Q: What does r2SCAN+rVV10 give for a slab model of the monoclinic HfO2 (001) surface (P21/c, free-standing, 4 cation layers) (2 O replaced by 2 F apiece on each surface per 26 Å² cell) (remark: not checked against measurements)?
A: The surface energy σ (mean of both faces, relative to the crystal and free HF and H2O at 0 K) is -0.94 J/m^2, the relative energy (references: monoclinic P21/c bulk, free HF and free H2O, 0 K) is -387.5 meV per cation, the reaction energy relative to the bare film per O replaced by 2 F, consuming HF and releasing H2O (negative if favorable) is -2.422 eV, the magnitude of the vacuum-level offset between the two faces is 0.00 eV and the change in ionization potential relative to the bare film (from the bulk VBM, averaged over both surfaces) is 1.70 eV.